Calculated properties

LaGe3 [Cmcm] by r²SCAN => visible light transmittance of a 10 nm film 27 %
La2Te5 [Cmcm] by r2SCAN+rVV10 => visible light transmittance of a 10 nm film 60 %
orthorhombic Ca2Au2Bi [Cmmm, No. 65] by r2SCAN+rVV10 => visible light transmittance of a 10 nm film 44 %
YSnSe [I4/mmm] by r2SCAN+rVV10 => visible light transmittance of a 10 nm film 46 %
orthorhombic Sr2Sn3 [Immm, No. 71] by r²SCAN => visible light transmittance of a 10 nm film 31 %
trigonal LiCaPt2Si2 [P-3m1, No. 164] by r²SCAN => visible light transmittance of a 10 nm film 37 %
SrReO2N [Pmma] by r²SCAN => visible light transmittance of a 10 nm film 56 %
orthorhombic BaAu2Ga [Pmmn, No. 59] by r²SCAN => visible light transmittance of a 10 nm film 34 %
tetragonal AuZr2O2 [I4/mmm, No. 139] by r²SCAN => visible light transmittance of a 10 nm film 59 %
hexagonal SrPtSb [P-6m2, No. 187] by r2SCAN+rVV10 => visible light transmittance of a 10 nm film 52 %
monoclinic AuSe [C2/c, No. 15] by r²SCAN => visible light transmittance of a 10 nm film 38 %
orthorhombic YMgO [Cmce, No. 64] by r²SCAN => visible light transmittance of a 10 nm film 42 %